Relaxed structures from a DFT study of the reaction O-H* + AlCl3 → O-AlCl2* + HCl (first ligand exchange) on amorphous Ta2O5 with 4.7 OH per nm²

They can include metastable forms and reference structures, such as a clean host or a free molecule. Learned potentials proposed many of the starting structures, and made any amorphous part.

A slab (AlCl2H11O66Ta24), relaxed in r2SCAN+rVV10 with the first 49 atoms held:
104
Lattice="11.1278 0 0 -0.443 11.4116 0 0 0 27.5" pbc="T T F"
H 3.724 9.519 6
H 2.882 7.387 6.176
O 2.842 9.295 6.318
O 2.924 6.495 6.567
H 0.595 9.244 6.573
H 1.854 0.684 7.546
O 0.745 9.534 7.479
H 6.773 5.905 7.679
O 9.882 7.999 7.74
O 7.698 6.181 7.752
O 4.599 10.292 7.785
O 2.536 0.328 8.125
O 4.84 5.154 8.054
Ta 2.679 9.712 8.248
Ta 3.183 6.081 8.387
O 7.596 0.341 8.471
O 9.711 10.951 8.577
H 5.228 4.592 8.747
O 1.61 5.16 8.701
O 10.525 2.332 8.774
O 10.202 5.142 8.752
Ta 9.133 6.652 8.841
O 3.209 7.957 8.753
Ta 5.841 0.005 9.033
O 1.934 2.64 8.963
Ta 10.502 9.309 9.037
O 4.866 1.625 9.154
Ta 9.224 1.087 9.33
Ta 0.372 3.85 9.551
O 7.918 2.576 9.663
O 1.227 9.526 9.707
Ta 3.028 1.444 9.814
O 8.508 8.423 9.819
O 3.427 10.754 9.916
O -0.254 7.551 10.128
O 3.652 5.792 10.381
O 8.093 5.994 10.474
O 5.946 4.169 10.618
O 5.814 10.594 10.649
Ta 7.89 4.029 10.814
O 9.86 3.814 10.904
O 9.649 0.663 11.041
O 5.704 8.032 10.97
O 10.435 9.963 11.014
O 1.763 1.004 11.234
O 3.557 2.826 11.165
O 1.224 3.877 11.188
Ta 7.494 7.897 11.373
O 2.809 8.551 11.393
Ta 4.324 4.614 11.56
Ta 0.792 8.392 11.572
Ta 4.358 9.531 11.554
Ta -0.214 11.388 12.225
O 1.229 6.78 12.449
O 7.693 9.409 12.466
O 3.755 11.158 12.524
O -0.038 2.021 12.559
O 8.006 3.488 12.577
Ta 1.956 2.705 12.71
O 10.167 8.082 12.709
O 0.982 9.969 12.734
O 5.37 5.507 12.895
Ta 10.03 3.578 12.968
O 2.919 4.576 12.963
O 9.948 5.416 12.998
O 7.667 6.82 13.004
O 4.888 9.017 13.32
O 3.59 2.247 13.647
O 9.681 11.105 13.691
O 1.622 0.864 13.783
O 0.78 3.907 13.832
Ta 3.463 0.359 14.094
Ta 1.714 5.765 14.091
Ta 9.628 7.003 14.09
O 3.051 7.182 14.187
Ta 8.176 10.151 14.169
O 6.667 11.273 14.269
Ta 6.477 5.926 14.351
O 9.382 3.164 14.745
O 0.125 6.649 14.926
Ta 4.052 8.522 14.963
O 8.629 8.478 14.963
O 2.897 10.017 14.988
O 8.323 5.674 15.155
O 6.296 4.264 15.256
O 5.598 7.192 15.312
O 4.791 0.754 15.49
O 2.332 5.305 15.788
Ta 8.034 3.746 15.898
Ta 6.504 0.321 16.1
O 5.381 9.653 16.142
O 7.344 2.013 16.239
O 7.978 10.739 16.184
H 6.014 9.056 16.558
O 3.243 7.789 16.805
H 8.397 10.314 16.936
Al 2.788 6.075 17.274
H 2.921 8.456 17.42
O 8.624 4.211 17.605
H 9.341 4.755 17.947
O 6.34 0.132 17.983
Cl 4.493 5.202 18.183
Cl 1.103 6.323 18.567
H 5.625 10.851 18.584
